## amorphous SiO2 with an areal fluorine density of 4.1 atoms/nm², etch step (*O)3SiF + HCl(g) → (*O)2SiClF + *OH (HCl breaking the Si-O back bond), fourfold-coordinated Si, initially 1.56 Å from F and 1.61/1.62/1.64 Å from its O neighbors, 1.64 Å bond dissociates, 1.45 nm² simulation cell
transition-state theory on HSE06-D3(BJ)//r2SCAN+rVV10 with a CCSD(T) cluster correction results
remark: r2SCAN+rVV10 missed its lab check on barriers; one patch of a glass that a learned potential made; one site of one small amorphous model; the surface is metastable, as it has a lower form
common logarithm of the rate in s⁻¹ per empty site for crossing the barrier from the gas at 1 Torr and 25 °C: -22.9
common logarithm of the rate in s⁻¹ per empty site for crossing the barrier from the gas at 1 Torr and 250 °C: -12.1
common logarithm of the rate in s⁻¹ per empty site for crossing the barrier from the gas at 1 Torr and 600 °C: -6.3
log10 of the rate constant in s⁻¹ for passage from the adsorbed state through the TS at 25 °C: -18.4
log10 of the rate constant in s⁻¹ for passage from the adsorbed state through the TS at 250 °C: -5.8
log10 of the rate constant in s⁻¹ for passage from the adsorbed state through the TS at 600 °C: 0.8